Relaxed structures from a DFT study of these cases:
- a Ga vacancy with added H near the interface of pseudomorphic Al0.25Ga0.75N on GaN(0001)
- a Ga vacancy near the interface of pseudomorphic Al0.25Ga0.75N on GaN(0001)

They can include metastable forms and reference structures, such as a clean host or a free molecule. Learned potentials proposed many of the starting structures, and made any amorphous part.

A periodic cell (Al20Ga139HN160), relaxed in r2SCAN:
320
Lattice="12.7344 0 0 0 11.0283 0 0 0 25.7721" pbc="T T T"
N -0.001 1.841 0.714
N 3.182 1.839 0.669
N 6.366 1.841 0.714
N 9.55 1.839 0.668
N 1.589 4.595 0.715
N 4.776 4.595 0.714
N 7.956 4.595 0.713
N 11.143 4.595 0.714
N 3.183 7.355 0.714
N 6.366 7.353 0.668
N 9.549 7.355 0.713
N 12.733 7.353 0.669
N 1.592 10.109 0.714
N 4.773 10.109 0.714
N 7.96 10.109 0.713
N 11.14 10.109 0.714
Ga 1.596 0.923 1.339
Ga 4.769 0.923 1.339
Ga 7.963 0.923 1.338
Ga 11.136 0.923 1.339
Ga 3.182 3.671 1.339
Ga 9.549 3.671 1.339
Ga 1.585 6.437 1.339
Ga 4.779 6.437 1.339
Ga 7.953 6.437 1.339
Ga 11.146 6.437 1.339
Ga 6.366 9.185 1.339
Ga 12.733 9.185 1.339
Ga 6.366 3.677 1.35
Ga 12.733 3.677 1.351
Ga 3.182 9.191 1.351
Ga 9.549 9.191 1.35
N 1.592 0.921 3.295
N 4.772 0.921 3.294
N 7.959 0.921 3.294
N 11.139 0.921 3.294
N 3.182 3.675 3.294
N 6.365 3.677 3.301
N 9.549 3.675 3.294
N 12.732 3.677 3.302
N 1.588 6.435 3.294
N 4.775 6.435 3.294
N 7.955 6.435 3.294
N 11.143 6.435 3.294
N 3.182 9.191 3.302
N 6.365 9.189 3.294
N 9.549 9.191 3.301
N 12.733 9.189 3.294
Ga 3.182 1.839 3.936
Ga 6.365 1.838 3.932
Ga 9.549 1.839 3.935
Ga 12.733 1.838 3.932
Ga 1.591 4.596 3.932
Ga 4.773 4.596 3.932
Ga 7.958 4.596 3.931
Ga 11.14 4.597 3.932
Ga 3.182 7.352 3.932
Ga 6.365 7.353 3.935
Ga 9.549 7.352 3.931
Ga 12.733 7.353 3.935
Ga 1.589 10.111 3.932
Ga 4.775 10.111 3.932
Ga 7.957 10.111 3.932
Ga 11.142 10.111 3.932
N 3.182 1.839 5.889
N 6.365 1.839 5.886
N 9.549 1.839 5.888
N 12.733 1.838 5.887
N 1.59 4.596 5.886
N 4.773 4.596 5.886
N 7.957 4.596 5.886
N 11.141 4.596 5.887
N 3.182 7.353 5.887
N 6.365 7.353 5.888
N 9.549 7.353 5.886
N 12.732 7.353 5.889
N 1.59 10.11 5.887
N 4.774 10.111 5.887
N 7.957 10.111 5.886
N 11.141 10.111 5.887
Ga 1.589 0.919 6.525
Ga 4.774 0.92 6.524
Ga 7.957 0.92 6.523
Ga 11.141 0.92 6.524
Ga 3.181 3.677 6.524
Ga 6.365 3.677 6.523
Ga 9.549 3.678 6.523
Ga 12.733 3.677 6.524
Ga 1.59 6.434 6.524
Ga 4.773 6.434 6.524
Ga 7.957 6.434 6.523
Ga 11.14 6.434 6.524
Ga 3.182 9.191 6.524
Ga 6.365 9.192 6.524
Ga 9.549 9.191 6.523
Ga 12.732 9.192 6.525
N 1.589 0.919 8.479
N 4.774 0.92 8.478
N 7.957 0.921 8.477
N 11.141 0.92 8.478
N 3.18 3.676 8.477
N 6.365 3.677 8.479
N 9.548 3.678 8.477
N 12.732 3.676 8.48
N 1.589 6.434 8.478
N 4.772 6.434 8.477
N 7.957 6.435 8.475
N 11.14 6.434 8.477
N 3.181 9.191 8.48
N 6.365 9.192 8.477
N 9.549 9.191 8.479
N 12.732 9.192 8.479
Ga 3.182 1.839 9.115
Ga 6.365 1.838 9.116
Ga 9.549 1.84 9.114
Ga 12.732 1.838 9.117
Ga 1.591 4.596 9.116
Ga 4.771 4.596 9.113
Ga 7.958 4.598 9.115
Ga 11.14 4.597 9.114
Ga 3.181 7.352 9.115
Ga 6.365 7.353 9.112
Ga 9.548 7.352 9.115
Ga 12.732 7.353 9.114
Ga 1.589 10.11 9.118
Ga 4.774 10.111 9.116
Ga 7.957 10.112 9.114
Ga 11.142 10.111 9.117
N 3.182 1.838 11.067
N 6.366 1.837 11.071
N 9.549 1.84 11.066
N 12.733 1.835 11.072
N 1.592 4.597 11.071
N 4.77 4.595 11.065
N 7.959 4.599 11.069
N 11.139 4.596 11.066
N 3.18 7.351 11.07
N 6.365 7.353 11.063
N 9.548 7.351 11.069
N 12.732 7.353 11.066
N 1.588 10.11 11.074
N 4.775 10.112 11.071
N 7.957 10.114 11.067
N 11.144 10.112 11.072
Ga 1.591 0.92 11.712
Ga 4.773 0.921 11.712
Ga 7.959 0.922 11.713
Ga 11.138 0.921 11.713
Ga 3.182 3.674 11.711
Ga 6.365 3.68 11.697
Ga 9.549 3.678 11.71
Ga 12.731 3.677 11.7
Ga 1.587 6.434 11.711
Ga 4.774 6.432 11.704
Ga 7.956 6.436 11.713
Ga 11.14 6.433 11.709
Ga 3.183 9.19 11.702
Ga 6.368 9.191 11.706
Ga 9.548 9.191 11.699
Ga 12.732 9.189 11.713
N -0.001 3.675 13.646
N 6.361 3.68 13.638
N 3.185 9.189 13.649
N 9.548 9.194 13.64
N 1.621 0.934 13.671
N 4.744 0.938 13.672
N 7.989 0.943 13.672
N 11.109 0.939 13.671
N 3.179 3.638 13.671
N 9.552 3.646 13.662
N 4.798 6.445 13.656
N 11.172 6.447 13.66
N 1.557 6.451 13.67
N 7.926 6.453 13.673
N 6.37 9.161 13.659
N 12.732 9.154 13.672
Al 3.181 1.836 14.274
Ga 6.367 1.846 14.289
Al 9.549 1.848 14.276
Ga 12.733 1.838 14.287
Ga 1.588 4.594 14.286
Ga 4.773 4.594 14.284
Ga 7.957 4.607 14.312
Ga 11.14 4.596 14.285
Ga 3.185 7.348 14.285
Ga 9.543 7.349 14.312
Al 6.361 7.352 14.275
Al 12.726 7.351 14.272
Ga 1.592 10.106 14.288
Ga 4.782 10.106 14.288
Ga 7.961 10.111 14.286
Ga 11.138 10.109 14.291
N 6.206 7.436 16.123
N 3.178 1.835 16.17
N 9.56 1.836 16.171
N 0.007 1.878 16.244
N 6.356 1.86 16.246
N 7.92 4.411 16.196
N 1.558 4.574 16.244
N 4.792 4.571 16.244
N 11.181 4.572 16.244
N 0.013 7.352 16.17
N 3.165 7.381 16.244
N 9.714 7.478 16.195
N 1.627 10.089 16.246
N 4.746 10.097 16.245
N 7.997 10.101 16.245
N 11.135 10.118 16.248
Ga 7.968 0.933 16.846
Al 0.001 3.674 16.847
Ga 9.549 3.686 16.85
Ga 0.001 9.182 16.849
Al 3.188 9.185 16.845
Al 9.56 9.205 16.848
Ga 1.597 0.919 16.85
Ga 4.762 0.924 16.854
Ga 11.147 0.933 16.853
Ga 3.177 3.665 16.851
Al 6.353 3.678 16.852
Ga 1.585 6.423 16.857
Ga 4.789 6.422 16.857
Ga 11.135 6.423 16.855
Ga 6.389 9.179 16.856
H 7.957 6.433 17.832
N 0 3.675 18.74
N 6.357 3.674 18.744
N 3.185 9.188 18.737
N 9.553 9.2 18.742
N 1.624 0.937 18.808
N 4.738 0.939 18.81
N 7.992 0.943 18.807
N 11.113 0.942 18.811
N 3.18 3.636 18.809
N 9.556 3.638 18.809
N 1.558 6.448 18.811
N 4.801 6.448 18.812
N 11.181 6.448 18.811
N 0.001 9.15 18.807
N 6.369 9.16 18.812
N 7.928 6.452 18.858
Ga 0.002 1.846 19.415
Al 3.18 1.838 19.414
Ga 6.365 1.842 19.413
Al 9.553 1.838 19.41
Ga 1.584 4.589 19.417
Ga 4.775 4.59 19.418
Ga 7.952 4.567 19.407
Ga 11.15 4.59 19.416
Al 0.002 7.351 19.412
Ga 3.179 7.358 19.414
Al 6.345 7.366 19.408
Ga 9.573 7.373 19.406
Ga 1.598 10.105 19.411
Ga 4.768 10.108 19.412
Ga 7.967 10.112 19.415
Ga 11.142 10.111 19.413
N 3.183 1.838 21.302
N 9.55 1.839 21.3
N 0 7.353 21.301
N 6.367 7.352 21.295
N 0 1.877 21.372
N 6.366 1.876 21.371
N 1.558 4.576 21.373
N 4.806 4.576 21.374
N 7.924 4.577 21.365
N 11.175 4.576 21.373
N 3.183 7.391 21.371
N 9.55 7.392 21.364
N 1.625 10.09 21.369
N 4.742 10.09 21.37
N 7.992 10.092 21.372
N 11.111 10.091 21.371
Ga 1.598 0.922 21.976
Ga 4.768 0.923 21.975
Ga 7.965 0.924 21.976
Ga 11.136 0.924 21.975
Al -0.001 3.676 21.978
Ga 3.182 3.668 21.978
Al 6.366 3.676 21.975
Ga 9.55 3.669 21.974
Ga 1.584 6.437 21.976
Ga 4.781 6.437 21.975
Ga 7.953 6.437 21.973
Ga 11.148 6.438 21.974
Ga 0 9.183 21.975
Al 3.183 9.191 21.976
Ga 6.367 9.184 21.973
Al 9.551 9.191 21.974
N 1.626 0.939 23.932
N 4.74 0.94 23.931
N 7.993 0.94 23.931
N 11.107 0.94 23.931
N 3.182 3.636 23.933
N 9.549 3.637 23.93
N -0.001 3.676 23.87
N 6.366 3.677 23.867
N 1.556 6.454 23.932
N 4.81 6.454 23.93
N 7.923 6.454 23.928
N 11.176 6.454 23.93
N -0.001 9.15 23.931
N 3.183 9.191 23.868
N 6.366 9.15 23.93
N 9.55 9.191 23.867
Ga -0.001 1.843 24.535
Al 3.183 1.838 24.544
Ga 6.366 1.843 24.534
Al 9.55 1.839 24.543
Ga 1.587 4.593 24.535
Ga 4.778 4.594 24.534
Ga 7.954 4.594 24.534
Ga 11.145 4.594 24.534
Al -0.001 7.353 24.543
Ga 3.183 7.357 24.534
Al 6.367 7.353 24.542
Ga 9.55 7.358 24.533
Ga 1.595 10.107 24.535
Ga 4.771 10.107 24.534
Ga 7.962 10.108 24.533
Ga 11.138 10.108 24.533

A periodic cell (Al20Ga139HN160, charge +1, net moment 1 μB), relaxed in r2SCAN:
320
Lattice="12.7344 0 0 0 11.0283 0 0 0 25.7721" pbc="T T T"
N -0.001 1.84 0.716
N 3.183 1.838 0.671
N 6.366 1.84 0.717
N 9.55 1.838 0.672
N 1.589 4.594 0.717
N 4.776 4.594 0.717
N 7.956 4.595 0.716
N 11.143 4.594 0.717
N -0.001 7.352 0.671
N 3.183 7.354 0.716
N 6.366 7.352 0.67
N 9.55 7.354 0.716
N 1.592 10.108 0.716
N 4.773 10.108 0.717
N 7.96 10.108 0.717
N 11.14 10.108 0.716
Ga 1.596 0.922 1.343
Ga 4.769 0.922 1.344
Ga 7.963 0.922 1.344
Ga 11.136 0.922 1.344
Ga 3.182 3.67 1.344
Ga 9.549 3.67 1.344
Ga 1.585 6.436 1.344
Ga 4.779 6.436 1.344
Ga 7.953 6.436 1.344
Ga 11.147 6.436 1.344
Ga -0.001 9.184 1.343
Ga 6.366 9.184 1.344
Ga -0.001 3.676 1.355
Ga 6.366 3.676 1.355
Ga 3.182 9.19 1.355
Ga 9.55 9.19 1.355
N 1.592 0.92 3.296
N 4.772 0.92 3.297
N 7.959 0.92 3.297
N 11.139 0.92 3.297
N 3.182 3.674 3.297
N 6.366 3.676 3.304
N 9.549 3.674 3.297
N 12.733 3.676 3.304
N 1.588 6.434 3.297
N 4.776 6.434 3.297
N 7.956 6.434 3.297
N 11.143 6.434 3.297
N 3.182 9.19 3.304
N 6.366 9.188 3.297
N 9.549 9.19 3.304
N 12.733 9.188 3.297
Ga -0.001 1.837 3.934
Ga 3.182 1.838 3.937
Ga 6.366 1.837 3.934
Ga 9.55 1.838 3.937
Ga 1.591 4.596 3.933
Ga 4.773 4.596 3.934
Ga 7.959 4.596 3.934
Ga 11.14 4.596 3.934
Ga 3.182 7.351 3.934
Ga 6.366 7.352 3.938
Ga 9.55 7.351 3.934
Ga 12.733 7.352 3.937
Ga 1.59 10.11 3.933
Ga 4.775 10.11 3.934
Ga 7.957 10.11 3.934
Ga 11.142 10.11 3.934
N -0.001 1.838 5.888
N 3.182 1.838 5.89
N 6.366 1.838 5.889
N 9.55 1.839 5.891
N 1.591 4.595 5.888
N 4.774 4.595 5.889
N 7.958 4.596 5.89
N 11.141 4.595 5.889
N 3.182 7.352 5.889
N 6.366 7.352 5.892
N 9.549 7.352 5.89
N 12.733 7.352 5.891
N 1.59 10.11 5.888
N 4.774 10.11 5.889
N 7.957 10.11 5.889
N 11.142 10.11 5.889
Ga 1.59 0.919 6.523
Ga 4.774 0.919 6.522
Ga 7.957 0.92 6.521
Ga 11.142 0.919 6.522
Ga -0.001 3.676 6.522
Ga 3.182 3.676 6.522
Ga 6.366 3.676 6.522
Ga 9.549 3.677 6.523
Ga 1.59 6.433 6.521
Ga 4.773 6.433 6.523
Ga 7.958 6.433 6.523
Ga 11.141 6.433 6.523
Ga -0.001 9.191 6.522
Ga 3.182 9.191 6.521
Ga 6.365 9.191 6.522
Ga 9.55 9.19 6.522
N 1.59 0.919 8.479
N 4.774 0.92 8.478
N 7.957 0.92 8.478
N 11.141 0.919 8.479
N -0.001 3.676 8.48
N 3.181 3.676 8.478
N 6.366 3.676 8.482
N 9.549 3.676 8.48
N 1.59 6.433 8.478
N 4.773 6.433 8.48
N 7.957 6.433 8.482
N 11.141 6.433 8.48
N -0.001 9.191 8.478
N 3.181 9.191 8.48
N 6.365 9.191 8.48
N 9.55 9.19 8.482
Ga -0.001 1.837 9.111
Ga 3.181 1.838 9.109
Ga 6.365 1.836 9.111
Ga 9.55 1.838 9.108
Ga 1.591 4.596 9.111
Ga 4.771 4.594 9.108
Ga 7.958 4.595 9.111
Ga 11.141 4.595 9.109
Ga 0 7.353 9.107
Ga 3.18 7.352 9.108
Ga 6.365 7.353 9.107
Ga 9.55 7.351 9.11
Ga 1.589 10.11 9.111
Ga 4.773 10.111 9.108
Ga 7.957 10.112 9.107
Ga 11.144 10.111 9.11
N -0.001 1.835 11.071
N 3.181 1.838 11.066
N 6.365 1.835 11.071
N 9.55 1.838 11.066
N 1.593 4.596 11.07
N 4.77 4.593 11.068
N 7.96 4.597 11.076
N 11.14 4.594 11.069
N 0 7.353 11.064
N 3.179 7.351 11.068
N 6.365 7.353 11.07
N 9.55 7.35 11.074
N 1.588 10.11 11.071
N 4.773 10.112 11.068
N 7.956 10.114 11.066
N 11.145 10.112 11.069
Ga 1.592 0.919 11.704
Ga 4.77 0.921 11.703
Ga 7.959 0.922 11.703
Ga 11.141 0.921 11.703
Ga 0 3.675 11.692
Ga 3.18 3.673 11.703
Ga 6.362 3.674 11.689
Ga 9.553 3.672 11.7
Ga 1.588 6.433 11.702
Ga 4.768 6.431 11.69
Ga 7.957 6.435 11.692
Ga 11.148 6.431 11.694
Ga -0.001 9.189 11.704
Ga 3.181 9.191 11.692
Ga 6.364 9.197 11.69
Ga 9.55 9.197 11.684
N -0.001 3.675 13.644
N 6.364 3.676 13.644
N 3.183 9.189 13.645
N 9.547 9.197 13.636
N 1.621 0.935 13.668
N 4.742 0.937 13.668
N 7.988 0.939 13.669
N 11.111 0.938 13.668
N 3.181 3.639 13.668
N 9.55 3.64 13.667
N 1.559 6.45 13.667
N 4.799 6.445 13.654
N 7.927 6.45 13.684
N 11.175 6.446 13.659
N 6.367 9.164 13.655
N 12.732 9.154 13.669
Al 6.358 7.357 14.21
Ga 9.551 7.353 14.24
Ga 0.001 1.837 14.279
Al 3.18 1.837 14.267
Ga 6.363 1.836 14.277
Al 9.552 1.836 14.266
Ga 1.59 4.594 14.279
Ga 4.77 4.593 14.276
Ga 7.957 4.588 14.253
Ga 11.144 4.593 14.275
Al 0 7.352 14.263
Ga 3.18 7.351 14.274
Ga 1.591 10.108 14.28
Ga 4.772 10.111 14.276
Ga 7.958 10.113 14.276
Ga 11.143 10.112 14.276
N 6.168 7.467 16.097
N 3.18 1.836 16.165
N 9.551 1.839 16.165
N 0.003 1.874 16.239
N 6.363 1.873 16.24
N 7.925 4.506 16.222
N 1.56 4.576 16.24
N 4.8 4.572 16.241
N 11.177 4.572 16.24
N 0.01 7.354 16.164
N 3.176 7.386 16.238
N 9.761 7.509 16.167
N 1.623 10.09 16.241
N 4.74 10.098 16.239
N 7.988 10.103 16.241
N 11.12 10.104 16.239
H 7.945 5.478 16.54
Ga 1.597 0.919 16.847
Ga 4.762 0.928 16.848
Ga 11.144 0.934 16.848
Al 0.007 3.67 16.843
Ga 3.173 3.661 16.848
Ga 0.003 9.186 16.848
Al 3.182 9.19 16.843
Ga 7.962 0.936 16.85
Al 6.334 3.658 16.854
Ga 9.579 3.652 16.857
Ga 1.587 6.428 16.85
Ga 4.743 6.406 16.87
Ga 11.191 6.407 16.867
Ga 6.374 9.23 16.871
Al 9.551 9.255 16.867
N 6.361 3.673 18.737
N 12.733 3.676 18.734
N 3.182 9.189 18.734
N 9.548 9.201 18.742
N 1.624 0.938 18.803
N 4.739 0.941 18.803
N 7.99 0.94 18.806
N 11.111 0.94 18.803
N 3.182 3.638 18.804
N 9.555 3.633 18.804
N 1.557 6.45 18.803
N 4.798 6.449 18.809
N 11.183 6.447 18.808
N 6.364 9.164 18.81
N 12.733 9.151 18.803
N 7.929 6.452 19.032
Ga 0.003 1.845 19.416
Al 3.179 1.839 19.413
Ga 6.362 1.837 19.42
Al 9.554 1.831 19.417
Ga 7.953 4.543 19.424
Ga 1.585 4.59 19.417
Ga 4.775 4.587 19.425
Ga 11.153 4.586 19.425
Al 0.008 7.355 19.417
Ga 3.171 7.363 19.419
Al 6.317 7.382 19.422
Ga 9.593 7.383 19.418
Ga 1.596 10.108 19.414
Ga 4.756 10.115 19.419
Ga 7.962 10.113 19.43
Ga 11.147 10.114 19.42
N 3.182 1.838 21.299
N 9.551 1.838 21.3
N 0.001 7.352 21.3
N 6.361 7.356 21.305
N 0 1.876 21.369
N 6.365 1.875 21.37
N 1.558 4.576 21.369
N 4.806 4.575 21.373
N 7.926 4.57 21.377
N 11.175 4.575 21.373
N 3.182 7.39 21.37
N 9.556 7.394 21.373
N 1.624 10.09 21.367
N 4.74 10.091 21.37
N 7.991 10.093 21.375
N 11.11 10.092 21.37
Ga 1.597 0.922 21.98
Ga 4.764 0.924 21.983
Ga 7.965 0.927 21.985
Ga 11.138 0.924 21.982
Al 0.001 3.674 21.982
Ga 3.179 3.666 21.982
Al 6.36 3.672 21.985
Ga 9.556 3.664 21.987
Ga 1.584 6.436 21.983
Ga 4.773 6.433 21.986
Ga 7.952 6.438 21.979
Ga 11.155 6.435 21.985
Ga 0.001 9.183 21.981
Al 3.181 9.191 21.981
Ga 6.365 9.192 21.986
Al 9.552 9.197 21.984
N 1.626 0.939 23.931
N 4.739 0.939 23.933
N 7.993 0.94 23.934
N 11.107 0.939 23.932
N 3.182 3.636 23.932
N 9.55 3.636 23.934
N -0.001 3.676 23.869
N 6.366 3.676 23.871
N 1.556 6.453 23.932
N 4.809 6.453 23.933
N 7.923 6.453 23.928
N 11.177 6.453 23.933
N -0.001 9.15 23.932
N 3.182 9.19 23.869
N 6.366 9.15 23.933
N 9.55 9.191 23.87
Ga 0 1.842 24.54
Al 3.182 1.838 24.548
Ga 6.366 1.842 24.542
Ga 1.587 4.593 24.541
Ga 4.777 4.592 24.542
Ga 7.954 4.593 24.541
Ga 11.147 4.592 24.542
Al 0 7.353 24.549
Ga 3.181 7.358 24.541
Al 6.366 7.352 24.548
Ga 9.55 7.357 24.541
Ga 1.595 10.107 24.54
Ga 4.769 10.107 24.541
Ga 7.962 10.108 24.542
Ga 11.139 10.107 24.541
Al 9.55 1.837 24.55

A periodic cell (Al20Ga139HN160, net moment 2 μB), relaxed in r2SCAN:
320
Lattice="12.7344 0 0 0 11.0283 0 0 0 25.7721" pbc="T T T"
N -0.001 1.841 0.715
N 3.183 1.839 0.669
N 6.366 1.841 0.715
N 9.55 1.839 0.669
N 1.589 4.595 0.715
N 4.776 4.595 0.714
N 7.956 4.596 0.712
N 11.143 4.595 0.714
N -0.001 7.353 0.669
N 3.183 7.355 0.714
N 6.367 7.353 0.666
N 9.55 7.355 0.711
N 1.593 10.11 0.714
N 4.773 10.11 0.714
N 7.96 10.11 0.714
N 11.14 10.11 0.714
Ga 1.596 0.923 1.34
Ga 4.769 0.923 1.339
Ga 7.963 0.923 1.339
Ga 11.136 0.923 1.339
Ga 3.183 3.671 1.339
Ga 6.367 3.678 1.35
Ga 9.549 3.672 1.338
Ga 1.586 6.437 1.339
Ga 4.78 6.438 1.338
Ga 7.953 6.437 1.338
Ga 11.146 6.438 1.338
Ga -0.001 9.185 1.339
Ga 6.366 9.185 1.338
Ga 9.55 9.191 1.349
Ga -0.001 3.677 1.351
Ga 3.183 9.191 1.351
N 1.593 0.92 3.295
N 4.772 0.92 3.295
N 7.96 0.92 3.294
N 11.14 0.92 3.295
N -0.001 3.676 3.302
N 3.183 3.674 3.295
N 6.366 3.677 3.301
N 9.55 3.675 3.294
N 1.589 6.435 3.295
N 4.776 6.435 3.294
N 7.956 6.435 3.293
N 11.143 6.435 3.294
N -0.001 9.188 3.295
N 3.182 9.191 3.302
N 6.366 9.188 3.294
N 9.55 9.191 3.301
Ga -0.001 1.837 3.932
Ga 3.183 1.838 3.936
Ga 6.366 1.838 3.931
Ga 9.55 1.839 3.935
Ga 1.592 4.596 3.932
Ga 4.774 4.596 3.932
Ga 7.959 4.596 3.931
Ga 11.141 4.596 3.932
Ga -0.001 7.353 3.935
Ga 3.183 7.352 3.932
Ga 6.366 7.353 3.935
Ga 9.55 7.352 3.931
Ga 1.59 10.11 3.932
Ga 4.775 10.11 3.932
Ga 7.957 10.11 3.931
Ga 11.142 10.11 3.932
N -0.001 1.837 5.887
N 3.182 1.838 5.889
N 6.366 1.838 5.886
N 9.55 1.838 5.888
N 1.591 4.595 5.887
N 4.774 4.595 5.887
N 7.958 4.595 5.887
N 11.141 4.595 5.887
N -0.001 7.352 5.889
N 3.183 7.352 5.887
N 6.366 7.352 5.888
N 9.55 7.351 5.886
N 1.591 10.109 5.887
N 4.775 10.109 5.887
N 7.958 10.109 5.886
N 11.142 10.109 5.887
Ga 1.59 0.918 6.525
Ga 4.774 0.918 6.524
Ga 7.957 0.919 6.523
Ga 11.142 0.918 6.524
Ga -0.001 3.676 6.524
Ga 3.182 3.676 6.524
Ga 6.366 3.676 6.523
Ga 9.55 3.676 6.524
Ga 1.591 6.433 6.524
Ga 4.774 6.433 6.524
Ga 7.958 6.433 6.523
Ga 11.141 6.433 6.524
Ga -0.001 9.19 6.524
Ga 3.182 9.19 6.524
Ga 6.366 9.19 6.523
Ga 9.55 9.19 6.523
N 1.59 0.917 8.479
N 4.774 0.918 8.478
N 7.958 0.918 8.476
N 11.142 0.918 8.478
N -0.001 3.675 8.48
N 3.182 3.675 8.478
N 6.366 3.675 8.48
N 9.55 3.675 8.478
N 1.591 6.432 8.478
N 4.774 6.432 8.478
N 7.958 6.432 8.478
N 11.141 6.432 8.478
N -0.001 9.189 8.478
N 3.182 9.189 8.48
N 6.366 9.19 8.477
N 9.55 9.189 8.479
Ga -0.001 1.836 9.117
Ga 3.182 1.837 9.114
Ga 6.366 1.835 9.115
Ga 9.55 1.836 9.113
Ga 1.592 4.595 9.116
Ga 4.773 4.594 9.114
Ga 7.959 4.595 9.115
Ga 11.141 4.595 9.115
Ga -0.001 7.351 9.114
Ga 3.182 7.35 9.116
Ga 6.366 7.351 9.112
Ga 9.55 7.35 9.115
Ga 1.589 10.108 9.118
Ga 4.775 10.109 9.115
Ga 7.957 10.11 9.113
Ga 11.143 10.109 9.116
N -0.001 1.833 11.072
N 3.182 1.836 11.067
N 6.366 1.832 11.07
N 9.55 1.835 11.065
N 1.593 4.595 11.072
N 4.771 4.594 11.069
N 7.96 4.594 11.072
N 11.14 4.594 11.069
N 3.182 7.348 11.071
N 9.55 7.348 11.07
N -0.001 7.351 11.066
N 6.367 7.351 11.065
N 1.589 10.108 11.074
N 4.775 10.109 11.07
N 7.957 10.111 11.067
N 11.145 10.109 11.071
Ga 1.592 0.918 11.712
Ga 4.772 0.917 11.711
Ga 7.96 0.918 11.71
Ga 11.14 0.917 11.711
Ga -0.001 3.674 11.7
Ga 3.182 3.672 11.711
Ga 6.364 3.673 11.695
Ga 9.552 3.671 11.706
Ga 1.589 6.433 11.712
Ga 4.775 6.432 11.706
Ga 7.957 6.433 11.706
Ga 11.143 6.432 11.71
Ga 3.183 9.188 11.702
Ga 6.367 9.19 11.706
Ga 9.549 9.19 11.698
Ga 12.732 9.186 11.713
N -0.001 3.674 13.647
N 6.364 3.672 13.643
N 3.184 9.187 13.649
N 9.546 9.19 13.641
N 1.622 0.934 13.671
N 4.743 0.934 13.67
N 7.989 0.937 13.67
N 11.111 0.934 13.67
N 3.182 3.638 13.671
N 9.551 3.637 13.666
N 1.56 6.45 13.672
N 4.806 6.447 13.663
N 7.929 6.445 13.672
N 11.171 6.446 13.665
N 6.37 9.157 13.661
N 12.731 9.152 13.673
Ga -0.001 1.836 14.287
Al 3.182 1.836 14.275
Ga 6.365 1.835 14.285
Al 9.551 1.835 14.273
Ga 1.59 4.594 14.287
Ga 4.774 4.595 14.286
Ga 7.958 4.593 14.261
Ga 11.142 4.595 14.284
Ga 3.186 7.349 14.29
Ga 9.54 7.347 14.295
Al 12.729 7.349 14.277
Al 6.373 7.351 14.263
Ga 1.591 10.105 14.289
Ga 4.778 10.105 14.291
Ga 7.959 10.108 14.288
Ga 11.137 10.105 14.291
N 6.228 7.438 16.127
N 3.18 1.839 16.169
N 9.551 1.838 16.168
N 0.003 1.876 16.244
N 6.363 1.872 16.243
N 7.925 4.498 16.219
N 1.56 4.577 16.244
N 4.8 4.573 16.244
N 11.177 4.573 16.243
N 0.006 7.349 16.172
N 3.178 7.384 16.247
N 9.691 7.474 16.201
N 1.622 10.089 16.246
N 4.742 10.101 16.247
N 7.989 10.104 16.245
N 11.116 10.106 16.247
H 7.945 5.471 16.538
Ga 1.597 0.919 16.849
Ga 4.764 0.923 16.85
Al 0.003 3.675 16.846
Al 3.186 9.188 16.845
Ga 12.73 9.182 16.848
Ga 7.963 0.928 16.851
Ga 11.14 0.928 16.85
Ga 3.177 3.667 16.851
Al 6.337 3.66 16.854
Ga 9.575 3.657 16.856
Ga 1.586 6.433 16.853
Ga 4.782 6.424 16.865
Ga 11.147 6.424 16.861
Ga 6.38 9.194 16.863
Al 9.543 9.212 16.858
N -0.001 3.678 18.738
N 6.361 3.674 18.738
N 3.182 9.191 18.738
N 9.551 9.205 18.745
N 1.624 0.94 18.807
N 4.739 0.943 18.807
N 7.991 0.943 18.809
N 11.111 0.943 18.808
N 3.182 3.64 18.808
N 9.555 3.635 18.805
N 11.184 6.45 18.811
N 1.558 6.452 18.809
N 4.798 6.451 18.814
N -0.001 9.153 18.807
N 6.363 9.168 18.813
N 7.929 6.457 18.978
Ga 0.001 1.847 19.413
Al 3.181 1.841 19.412
Ga 6.364 1.843 19.416
Al 9.552 1.836 19.414
Ga 1.585 4.593 19.415
Ga 4.778 4.594 19.419
Ga 7.954 4.577 19.401
Ga 11.149 4.594 19.417
Al 0.002 7.354 19.412
Ga 3.178 7.362 19.415
Al 6.346 7.37 19.4
Ga 9.565 7.371 19.393
Ga 1.596 10.107 19.411
Ga 4.764 10.113 19.414
Ga 7.963 10.111 19.419
Ga 11.14 10.112 19.414
N 3.182 1.841 21.301
N 9.551 1.839 21.301
N 0.001 7.355 21.301
N 6.357 7.36 21.301
N 0 1.879 21.371
N 6.365 1.877 21.372
N 1.558 4.578 21.372
N 4.806 4.577 21.373
N 7.925 4.571 21.37
N 11.175 4.577 21.372
N 3.181 7.393 21.372
N 9.558 7.397 21.37
N 1.624 10.093 21.369
N 4.739 10.095 21.371
N 7.991 10.095 21.375
N 11.111 10.095 21.371
Ga 1.597 0.924 21.975
Ga 4.766 0.925 21.977
Ga 7.965 0.926 21.977
Ga 11.137 0.926 21.976
Al 0 3.678 21.977
Ga 3.181 3.67 21.977
Al 6.364 3.677 21.976
Ga 9.551 3.67 21.976
Ga 1.584 6.439 21.976
Ga 4.778 6.439 21.975
Ga 7.952 6.442 21.957
Ga 11.149 6.44 21.974
Ga 0 9.185 21.975
Al 3.182 9.193 21.976
Ga 6.365 9.189 21.976
Al 9.552 9.195 21.975
N 1.626 0.941 23.931
N 4.739 0.941 23.932
N 7.993 0.942 23.932
N 11.107 0.941 23.932
N 3.182 3.637 23.932
N 9.55 3.638 23.931
N -0.001 3.678 23.869
N 6.366 3.678 23.868
N 1.556 6.455 23.932
N 4.809 6.455 23.931
N 7.923 6.456 23.921
N 11.177 6.455 23.931
N -0.001 9.152 23.931
N 3.182 9.192 23.868
N 6.366 9.153 23.931
N 9.55 9.193 23.868
Ga -0.001 1.844 24.535
Al 3.182 1.84 24.544
Ga 6.366 1.844 24.535
Al 9.55 1.84 24.544
Ga 1.587 4.595 24.535
Ga 4.778 4.595 24.534
Ga 7.954 4.597 24.53
Ga 11.146 4.595 24.534
Al -0.001 7.354 24.543
Ga 3.182 7.359 24.534
Al 6.367 7.353 24.539
Ga 9.549 7.358 24.53
Ga 1.595 10.109 24.535
Ga 4.77 10.109 24.535
Ga 7.962 10.109 24.534
Ga 11.138 10.109 24.534
